Calculated properties

Formula, Space group, System, Theory, Remark, Substitution energy E_sub [eV]
Nb3Te2, I4/mmm, "P_Te, 1 of 10 replaced", r²SCAN+D3(BJ), -, -0.34
ScHfRuNi, F-43m, "Au_Ru, 1 of 8 replaced", DFT-r2SCAN, -, 0.57
TiMo3Se2Te6, P3m1, "S_Te (site 1 of 6), 1 of 18 replaced", rVV10, -, -1.06
In5AlP4Sb2, P1, "As_P (site 2 of 4), 1 of 8 replaced", SG4, -, 0.03
Mg4As3, I-43d, "Pb_Mg, 1 of 16 replaced", DFT-PBEsol, -, 1.25
NbRu2Al, Fm-3m, "As substituting for Al, 1 in 8", PET-OMat-S (machine-learned potential), -, 1.68
Mg2TiIr5B2, P4/mbm, "Nb_Ti, 1 of 4 replaced", BEEF-vdW, doubtful: it includes the strain energy of another functional's geometry, 1.02
1T-TiSe2, -, "Sn_Se, 1 of 18 replaced", TPSS, doubtful: it includes the strain energy of another functional's geometry, 1.84
Ag2Ga2STe3, C2, "Sb_Te (site 1 of 2), 1 of 12 replaced", optPBE-vdW, doubtful: it includes the strain energy of another functional's geometry, 0.99
MgCd7Se3Te5, Cm, "Sb_Se (site 1 of 2), 1 of 6 replaced", DFT-r2SCAN, -, 2.33
LaAuSi, P-6m2, "Y_La, 1 of 8 replaced", PET-OMAD-S (machine-learned potential), -, 0.07
MnSe, I-4m2, "Al_Mn, 1 of 16 replaced", DFT (LDA), doubtful: it includes the strain energy of another functional's geometry, -0.44
IrSnSe, P2_1/c, "In_Sn, 1 of 12 replaced", DFT (LDA), doubtful: it includes the strain energy of another functional's geometry, 0.80
MgCd2Se3, Cm, "As_Se (site 2 of 6), 1 of 12 replaced", PBEsol+D3, doubtful: it includes the strain energy of another functional's geometry, 2.21
Ta2Nb4CN5, Pmm2, "Sb substituting for Ta (next to 6 N), 1 in 8", DFT-r2SCAN, -, 6.07
Co2HfSi2, I4/mmm, "Ca_Hf, 1 of 5 replaced", MS-B86bl, doubtful: it includes the strain energy of another functional's geometry, 1.35